| formula | space group | system | lab value | functional | remark | ε(0) |
|---|---|---|---|---|---|---|
| Hf3Sr2O8 | #12 | at p = 4.5 GPa | - | r2SCAN | - | 13 |
| HfLa2SrO6 | #148 | - | - | r2SCAN | - | 26 |
| Ag5YBa2S6 | #12 | - | - | r2SCAN | - | 14 |
| ordered Sr0.25Ca0.75S | #123 | - | - | PBEsol | - | 12 |
| Zn3BeS2Se2 | #35 | -1% (001) biaxial strain | - | r2SCAN | - | 9 |
| WY2N4 | #70 | - | - | PBEsol | doubtful | 18 |
| stannite-type InCuZn2S4 | - | - | - | r2SCAN | doubtful | 10 |
| Ba2GaNbO6 | Fm-3m | - | - | PBEsol | - | 32 |
| SrLaAgSeTe2 | Cmcm | - | - | PBEsol | doubtful | 17 |
| Cd4MgSe4S | #1 | - | - | PBEsol | doubtful | 10 |
| KAuS | Pnma | - | - | PBEsol | - | 8 |
| BiCaS2Cl | #12 | - | - | r2SCAN | - | 19 |
| Al2BaTe2Se2 | #30 | - | - | PBEsol | - | 10 |
| Ga4CN2O | #121 | - | - | r2SCAN+D4 | - | 11 |
| wurtz-stannite Cu2MgSiSe4 | - | +1.2% strain applied along the [010] axis | - | PBEsol | doubtful | 10 |
| In2NaI3 | #71 | -3% (010) biaxial strain | - | LDA | - | 17 |
| CdPb3Te4 | #12 | - | - | PBEsol | doubtful | 121 |
| PbLiF3 | #160 | - | - | PBEsol | - | 48 |
| SnZnNa2S4 | #121 | - | - | PBEsol | - | 7 |
| 2H-SiC | P63mc | +2.4% biaxial strain in the (11-20) plane | unstrained SiC (phase not stated): static permittivity = 10.03 | PBEsol | - | 11 |
| LaMgNO | #26 | - | - | PBEsol | doubtful | 16 |
| Rb3SeO4H | #215 | at the lattice parameters of Cs3SeO4H | - | LDA | - | 8 |
| Al5PAsSb3 | #44 | - | - | PBEsol | doubtful | 13 |
| Al3Ga2As4P | #160 | - | - | PBEsol | doubtful | 13 |
| Lu3ScS8 | P1 | - | - | PBEsol | - | 13 |
| Li2ZrF6 (dilithium hexafluorozirconate) | #162 | - | - | r2SCAN | - | 9 |
| Na3AgBr3I | Cm | - | - | PBEsol | - | 5 |
| RhAsSe | #198 | at p = 5 GPa | - | PBEsol | - | 25 |
| Pt3TiZr2GeSi2 | #44 | [010]–[001] shear strain: +2.25% | - | PBEsol | - | 22 |
| orthorhombic barium silicide | - | -2% strain applied along the [010] axis | - | r2SCAN | doubtful | 17 |
| In3GaTeS3 | Pm | +1% biaxial strain in the (001) plane | - | r2SCAN | - | 16 |
| CdBeSi2As4 | #82 | - | - | PBEsol | doubtful | 14 |